At the r²SCAN level, monoclinic CuCoSe2 (space group Cm, monoclinic) shows a max. atomic moment of 2.15 μ_B, a volume magnetization μ0M of 0.00 T and an unsigned degree of spin polarisation at EF of 0.00 %. According to r²SCAN, rhombohedral TiWN3 (space group R-3, rhombohedral) (no spin) has a volume of 10.7 Å3/atom.